Calculated properties

InGaAl2Sb4 (Cm), (010) surface, 8.8 Å film by r²SCAN => E_surf 0.5 J/m^2
α-germanium monoselenide by PBE+rVV10L (remark: doubtful: it includes the strain energy of another functional's geometry) => formation energy per atom -0.3 eV/atom; vs expt.: formation enthalpy = -50.3 kJ/mol (298.15 K)
Sn₃ZrSi₄S₂O₁₄ (Pm) by r²SCAN => hole effective mass mh* harmonically averaged over directions 1.270 m_e, ΔH_mix relative to Zr₂Si₂SO₇ (Cm) and Sn₂Si₂SO₇ (Cm) -13.44 meV atom⁻¹
Cu2HfP2 (P-3m1), (0001) surface, 18.3 Å film by WC (remark: doubtful: it includes the strain energy of another functional's geometry) => E_surf 0.7 J/m^2
MgB₂TiO₆ (R-3), copper on the magnesium site (Cu_Mg), 25% Cu by TPSS => calculated widest band gap in the vicinity of the Fermi level 1.541 eV, calculated electronic gap between occupied and empty levels 0.000 eV
Ga₃CoZn₂Hf₃ (P-6) by PET-OMat-S (machine-learned potential) => Debye temperature ΘD from the average sound velocity 239.0 K
SnKAs, (10-10) thin film, about 7 Å thick, with Bi for the outermost As by WC (remark: doubtful) => density of states within about 0.2 eV of the Fermi energy 0.512 states/eV per atom
beta′-ZnAu by GGA-PBE => lattice parameter along the a axis 3.182 Å; vs expt.: a = 3.151 Å (single crystal, 286 K, X-ray diffraction)
TaNbC (Cm) by SCAN => density of states within about 0.4 eV of the Fermi energy 0.391 states/eV per atom
ordered Zr₀.₅Ti₀.₅Cl₃ (P-31m) by LDA (remark: doubtful: it includes the strain energy of another functional's geometry) => formation energy per atom -2.0 eV/atom
4H-tin(IV) selenide (P6₃mc), neutral selenium vacancy defect (Vac_Se) (site 1 of 2), under -3% of biaxial strain in the (0001) plane, 24-atom cell, Se-rich by SCAN (remark: doubtful: it includes the strain energy of another functional's geometry) => formation energy E_f 1.3 eV
MgHg2STe2 (P3m1) by GGA-PBEsol => mean atomic volume 31 Å³/atom